First-principles data

the reaction acac* → CH3C(O)CHC(CH2)O* + H* on Mo(321), acac: acetylacetonate | r2SCAN+rVV10//rev-vdW-DF2 (remark: not checked against measurements) | reaction energy with each species adsorbed separately: -0.77 eV
hfac ligand loss from Rh(hfac)(CO)2* to give Rh(CO)2* and hfac* on Rh(211), hfac: hexafluoroacetylacetonate | r2SCAN+rVV10//rev-vdW-DF2 (remark: this method puts whole depositions too far uphill; the slab's lower magnetic state isn't used) | reaction energy with each species adsorbed separately: -0.60 eV
amorphous Al2O3 with 7.2 OH per nm², reaction [C2H3O2]* + WCl5 → Cl* + [C2H3O2]WCl4* at a full inhibitor layer of acetic acid (bound by AcOH + OH* → C2H3O2* + H2O; 5.4 per nm²), 1.11 nm² cell | HSE06-D3(BJ)//r2SCAN+rVV10 (remark: not checked against measurements; one patch of a glass that a learned potential made; other bonds change too; the reference layer relaxed to a lower form; the slab has a lower form) | reaction energy from the separated reactants to the adsorbed products: -0.38 eV
amorphous-phase Hf2Si2O5N2, reaction Si-O + HF → Si-F + H-O of one molecule with one Si-O bond, at one 1.62 Å bond picked for a low transition state, with the attacked Si bonded to 3 O and 1 N, and the leaving O to 2 Si at an angle of 132° to the bond | r2SCAN on r2SCAN+rVV10 geometries (remark: the same calculation in r2SCAN+rVV10 missed its lab check on reaction energies; a learned potential made the glass; other bonds change too; the search is unsure in glasses with a metal; the molecule splits at another bond first; the attacked bond doesn't fully break) | reaction energy ΔE referenced to the isolated molecule and the bare glass, negative if favorable: -0.73 eV
the reaction Mo(HN(CH3)2)(N(CH3)2)(NH2)* → Mo(N(CH3)2)(NH2)* + HN(CH3)2* on Mo/N-terminated β-Mo2N(001) | r2SCAN+rVV10//rev-vdW-DF2 (remark: this method puts whole depositions too far uphill) | reaction energy with each species adsorbed separately: -0.19 eV
bare W(110), reaction 2 SiC4H11O3* → SiC4H10O3* + C4H10 + SiH2O3* at a full inhibitor layer of butyltrihydroxysilane (bound by Si(nBu)(OH)3 → SiC4H11O3* + ½ H2; 5.4 per nm²), 1.48 nm² cell | r2SCAN+rVV10 (remark: this method missed its lab check on layers' densities and losses; other bonds change too; the products may lie far above their lowest places) | reaction energy to the adsorbed products: -0.20 eV
elementary step CHCHC* → CHC* + CH* on Al3Sc(111) with mixed Al/Sc termination | rev-vdW-DF2 (remark: not checked against measurements) | reaction energy with each species adsorbed separately: 0.67 eV
bare monoclinic HfO2(-111), reaction HfCl3* → HfCl2* + Cl* (further dissociation; following HfCl4 → HfCl3* + Cl*; the grafted Hf is bonded to two O of the surface), 1.31 nm² cell | ωB97M-V//r2SCAN+rVV10 (remark: not checked against measurements; the initial surface has a lower form) | Δ_rE: 0.31 eV | best-site reaction energy to the product, among the sites sampled: 0.35 eV
CaF2 surface with (111) orientation, ligand transfer F* + Al(CH3)3 → CH3* + AlF(CH3)2, which hands CH3 to a top Ca atom (originally bonded to 7 F), 1.52 nm² cell | rev-vdW-DF2//r2SCAN+rVV10 (remark: not checked against measurements; the ligand ends on another atom) | net reaction energy including product desorption, relative to the separated reactants: 1.07 eV
Ta(HBr)NBr2* → TaNBr2* + HBr* on the N-terminated ε-TaN(10-11) surface | rev-vdW-DF2 (remark: this method puts whole depositions too far uphill) | reaction energy with each species adsorbed separately: -0.70 eV
the reaction CH3N(CH2)CH3* → CH3N(CH)CH3* + H* on Co(0001) | r2SCAN+rVV10//rev-vdW-DF2 (remark: not checked against measurements) | reaction energy with each species adsorbed separately: 0.03 eV
CH3CH(CH3)NCCH3(ads) → CH3C(CH3)NCCH3(ads) + H(ads) on Si-terminated CoSi2(111) | optB88-vdW//rev-vdW-DF2 (remark: not checked against measurements) | reaction energy with each species adsorbed separately: 0.64 eV
loss of one H atom from adsorbed CHCC(C)CHCHC to the Ir(211) surface, leaving CCHCHC(C)CC* and H* | optB88-vdW//rev-vdW-DF2 (remark: not checked against measurements) | reaction energy with each species adsorbed separately: 0.07 eV
the reaction Ti(N(CH3)2)2* → Ti(N(CH3)2)* + N(CH3)2* on Si-terminated C54-TiSi2(111) | rev-vdW-DF2 (remark: this method puts whole depositions too far uphill) | reaction energy with each species adsorbed separately: -0.05 eV
SiH3F(ads) → SiH3(ads) + F(ads) on Si-terminated TaSi2(10-12) | r2SCAN+rVV10//rev-vdW-DF2 (remark: not checked against measurements) | reaction energy with each species adsorbed separately: 0.03 eV
bare (111) face of copper, reaction Ru(dmbd)(CO)3 → Ru(dmbd)(CO)2* + CO* (Ru(dmbd)(CO)3 = tricarbonyl(2,3-dimethylbutadiene)ruthenium) at a full inhibitor layer of ethanol (bound by EtOH → C2H5O* + ½ H2; 4.7 per nm²), less one molecule per cell,, 1.48 nm² cell | rev-vdW-DF2//r2SCAN+rVV10 (remark: not checked against measurements; the inhibitors move aside, over an unknown barrier) | reaction energy from the separated reactants to the adsorbed products: 0.30 eV
the reaction Al(N(CH3)2)(CH3)* → Al(N(CH3)2)* + CH3* on Al-terminated Al3Ti(110) | rev-vdW-DF2 (remark: this method puts whole depositions too far uphill) | reaction energy with each species adsorbed separately: 0.95 eV
surface reaction NH3* + O* ⟶ NH2* + OH* on the Co/Si-terminated CoSi(100) slab | RPBE//rev-vdW-DF2 (remark: not checked against measurements) | reaction energy with each species adsorbed separately: -0.26 eV
methyl-terminated amorphous SiO2 with residual OH (2.8 Si-CH3 and 1.4 OH per nm²), a model of SiOCH, reaction O-H* + BCl3 → O-BCl2* + HCl, 1.45 nm² cell | optB88-vdW//r2SCAN+rVV10 (remark: not checked against measurements; one patch of a glass that a learned potential made; the slab may have a lower form) | reaction energy from the separated reactants to the adsorbed products: -0.92 eV | energy of the separated products relative to the separated reactants: -0.74 eV | product desorption energy: 0.18 eV
surface reaction H2O* + Cl* ⟶ HCl* + OH* on the Al/Ir-terminated IrAl(110) slab | RPBE//rev-vdW-DF2 (remark: not checked against measurements) | reaction energy with each species adsorbed separately: 0.74 eV
ring opening of cyclic C6* to a C6* chain on the Si-terminated NiSi2(111) surface, chain-C6: a chain of bare carbon atoms, ring-C6: a ring of bare carbon atoms | optB88-vdW//rev-vdW-DF2 (remark: not checked against measurements; the surface itself rearranges) | reaction energy with each species adsorbed separately: -1.87 eV
ligand-elimination step Ru(CH2CHCH2)* + H* → Ru* + CH3CHCH2* on Ru(0001) | RPBE//rev-vdW-DF2 (remark: this method puts whole depositions too far uphill) | reaction energy with each species adsorbed separately: 0.64 eV
cleavage of adsorbed CCCC into CCC* and C* at the IrSi(011) surface terminated by Si atoms (Miller indices for b < a < c) | rev-vdW-DF2 (remark: not checked against measurements) | reaction energy with each species adsorbed separately: 0.95 eV
Ge(001)-(2×1) with no spectator adsorbates around the reaction site, reaction BH2* → BH* + H* (decomposition of an adsorbed fragment; the group's H moves to a surface Ge atom that is three or more bonds from its site, and its B atom bonds to a surface Ge atom that is two bonds from its site) at the two atoms of one dimer (Ge-BH2 and Ge-H), 2.56 nm² cell | RPBE//r2SCAN+rVV10 (remark: not checked against measurements; a state with two lone dangling bonds may have a lower, spin-polarized form; the surface rearranged as it relaxed) | Δ_rE: 0.62 eV